The band of the O-H stretch of OH bonded to Hf (the 2nd highest in wavenumber of 3 such; one mode per cell) at the reacting site before the step Hf-O-H* + Zr(NMe2)4 → Hf-O-Zr(NMe2)3* + HNMe2 (earlier: HfCl4 binds at O-H and loses Cl as HCl, then H2O replaces the grafted group's Cl with OH, releasing HCl (three times)) on hydroxylated (101) face of α-cristobalite SiO2 with 4.9 OH nm⁻² present as single silanols (in-plane cell area of 1.6 nm²) was studied in DFT-PBEsol (remark: such values missed their lab check in r2SCAN+rVV10), where its ν̃_harm equals 3752 cm-1. Within optB86b-vdW on r2SCAN geometries, Li diffusing by the vacancy mechanism in NbN (P-6m2) (on the Nb sublattice, in a pair with one Nb vacancy) (remark: the same calculation in r2SCAN missed its lab check) is found to have an activation energy of diffusion at a fixed vacancy concentration of 1.63 eV. Na on Mg's site next to interstitial H in MgO (Fm-3m) (charge 0, atom: Mg with 6 O at 1.98 to 2.29 Å and 1 H at 2.00 Å, 2.0 Å from the defect) was studied in r2SCAN ΔSCF (remark: such values missed their lab check, which had only other elements; the frozen core may make Mg's shifts 10 to 20% too large), where its E_B(Mg 2p) − E_B(Mg 2p, perfect crystal) equals 0.30 eV, its initial-state contribution to the Mg 2p core-level shift relative to the perfect crystal equals 0.33 eV and its final-state contribution to the Mg 2p core-level shift relative to the perfect crystal equals -0.03 eV. The reaction Y* + 3 F* + CO(g) → Y vacancy + YF3(CO)(g) at a top Y atom (originally bonded to 8 F) on YF3(010) (surface area of 1.66 nm² per cell) was studied in HSE06-D3(BJ)//r2SCAN+rVV10 (remark: not checked against measurements), where its overall ΔE per removed atom equals 5.45 eV. The Zr_Ga defect in ZB GaAs (charge 0, spin 1/2, about D2 symmetry, nucleus: As with 4 Ga at 2.44 to 2.45 Å, 6.22 Å from the atom with the most spin, mean of 4 alike) was studied in DD-PBE0 on HSE06 geometries, where its C_Q(⁷⁵As) equals -5.57 MHz and its spin density integrated over the atom's Voronoi cell equals 0.004 electrons. Within HSE06 on r2SCAN geometries, an O atom (bonded to 1 In and 2 Ga; 3.76 Å from the defect) at interstitial H (charge -1; as a hydroxyl; nearest metals In at 2.5 Å, Ga at 2.7 Å, In at 2.8 Å, In at 2.8 Å and In at 3.1 Å) in amorphous In-Ga-O with In:Ga = 3:1 (remark: such values missed their lab check; a learned potential made the glass; metals trap two of the electrons, and in HSE06 such forms are almost never as stable as charge +1) is found to have a ¹⁷O quadrupolar coupling constant C_Q of 4.84 MHz. W at the Σ19 (331)[1-10] symmetric tilt CSL boundary in fcc Cu (segregant areal density 0.9 nm^-2) was studied in DFT (r2SCAN) (remark: this method missed its lab check), where its segregation energy at the most stable site, relative to the most stable site in bulk Cu (negative = bound) equals -0.38 eV. Within optB88-vdW//rev-vdW-DF2, the reaction Hf(CH3O)(MeCp)2(CH3)(NH3)* → Hf(CH3O)(MeCp)2(CH3)* + NH3* on Hf/N-terminated HfN(100) (remark: this method puts whole depositions too far uphill) is found to have a Δ_rE for separately adsorbed species of -0.16 eV. Mg at an Nb site in a-Ni60Nb40 (mean of the per-site values) was studied in DFT (r2SCAN) (remark: not checked against measurements; a learned potential made the glass; only 2 sites gave a value), where its substitution energy with bulk Mg and bulk Nb as reference states equals 0.40 eV. Within optB88-vdW//rev-vdW-DF2, RhCl(PF3)2* → RhCl(PF3)* + PF3* on CO/Rh(211) (CO precoverage = 7.3 nm⁻²) (in-plane cell area 1.78 nm²) (remark: the same calculation in rev-vdW-DF2 missed its lab check on clean surfaces' barriers; it may split as it lands) is found to have a barrier height from the adsorbed reactant to the transition state of 0.14 eV. a near-interface Ga dangling bond backed by three As, Al2O3 on In0.5Ga0.5As(110) (1.2 Å into the In0.5Ga0.5As from interface 1, the upper (110) face of In0.5Ga0.5As against Al2O3, total charge 0, reaction: Ga-H → bare Ga + H in a nearby bond) was studied in RPBE (remark: one path at one site in one model; the bonds that change differ from those named; an end point may not be fully relaxed; not checked against measurements), where its activation energy of the forward reaction equals 1.30 eV. Within r2SCAN on HSE06 geometries, the (Nb_Zr + F_O) complex in baddeleyite (ZrO2) (charge +1, spin 1/2, on the O site with 3 Zr at a mean 2.09 Å, about C1 symmetry, nucleus: O with 1 Nb at 2.08 Å and 3 Zr at 2.19 to 2.29 Å, 2.08 Å from the atom with the most spin) is found to have a nuclear quadrupole coupling constant of ¹⁷O of -1.66 MHz and a spin density integrated over the atom's Voronoi cell of 0.031 electrons. A Ga atom (bonded to 4 O; 2.84 Å from the defect) at interstitial H (charge -1; as H on metal; nearest metals Ga at 1.5 Å, In at 2.5 Å, Ga at 2.8 Å, Ga at 2.9 Å and Ga at 3.2 Å) in amorphous In-Ga-O with In:Ga = 1:5 was studied in DFT (r2SCAN) (remark: not checked against measurements; a learned potential made the glass; usually not the lowest form at this charge; without the cell's charged background, about 0.2 eV higher per unit of positive charge; with the core hole its sign may differ), where its initial-state contribution to the Ga 1s binding energy shift from the average over Ga atoms in the defect-free film equals 0.10 eV and its ΔE_B(Ga 1s, initial state) with respect to the same site in the defect-free cell equals 0.09 eV. Within optB88-vdW on rev-vdW-DF2 geometries, an ordered monolayer of the carboxylic acid C12H22O2 (R-COOH → RCOO* + H*, R = undec-10-enyl, H* on a surface anion) on bare GaN(10-10) (4.06 molecules per nm², 2 per cell) (remark: not checked against measurements) is found to have a SAM formation energy per molecule vs the unfunctionalized surface and gas-phase precursor (negative if exothermic) of -4.33 eV. Within DFT (r2SCAN), heavily doped InSb (F-43m) with 1.56% substitution of Sb by N ([N] = 2.3×10²⁰ cm⁻³) (ordered doping with neutral centers, lattice parameters constrained to undoped r2SCAN+rVV10 values, excluding spin-orbit coupling) (remark: not checked against measurements; the doped cell's gap is inverted; the doped cell is a semimetal) is found to have a doping-induced valence band edge shift (aligned at the host cores) of -0.018 eV, a VBM spectral weight of 96 %, a N character of the VBM of 0.5 %, a ΔE_C on doping (host-core aligned) of -0.395 eV, a conduction-band-edge spectral weight after doping of 58 % and a percentage contribution of nitrogen to the conduction band minimum (CBM) of 3.1 %. Within PBEsol ΔSCF on r2SCAN+rVV10 geometries, a C atom (in C7H9Ru; bonded to H, 2 C and Ru; one of 4 alike) of the adsorbed product of the step Ru(EtCp)2 → Ru(EtCp)* + EtCp* on Ru(0001) (clean surface) (at a coverage of 0.99/nm²) (remark: not checked against measurements; the product may have lower forms) is found to have a core-level C 1s binding-energy shift (relative to C bonded to H, 2 C and Ru in gaseous Ru(EtCp)2, the lower in binding energy of 2 such, after adding the adsorbate-free surface's work function) of -0.27 eV.